First-principles data

Compound & Symmetry & Theory & Result \\
\hline
Mg$_{8}$RhSn$_{2}$ & Immm & r2SCAN & shortest Mg–Rh distance 2.59 angstrom; Mg–Mg nearest-neighbor distance 2.97 angstrom; shortest Mg–Sn distance 2.98 angstrom \\
BaMg4Si2 & Cmmm & r2SCAN & ε$_{2}$ at 3 eV excluding the intraband (Drude) term 14; ε$_{2}$ at 5 eV excluding the intraband (Drude) term 3.7 \\
LaRh$_{3}$Si$_{2}$ & Imma & r2SCAN & ε$_{2}$ at 3 eV excluding the intraband (Drude) term 12; ε$_{2}$ at 5 eV excluding the intraband (Drude) term 8.9 \\
ZrVCr & Imma & r2SCAN & V/N 16 Å³/atom \\
K$_{2}$TbErTe$_{4}$ & P2/m & r²SCAN+rVV10 shifted to the HSE06 gap & n(589 nm, E ⊥ ab) 2.58; refractive index along the a axis at 589 nm 2.90; n$_{b}$(589 nm) 2.90 \\
CoTeI & Pmmn & r²SCAN+rVV10 & formation energy from the elements -0.1 eV atom⁻¹ \\
PdPtBi$_{4}$ & P2$_{1}$/c & r²SCAN+rVV10 & formation energy from the elements -0.2 eV atom⁻¹ \\
ZnSnP$_{2}$ & P-4m2 & r2SCAN & Bader partial charge averaged over Zn sites 0.66 e; Bader partial charge averaged over Sn sites 1.04 e; Bader partial charge averaged over P sites -0.85 e \\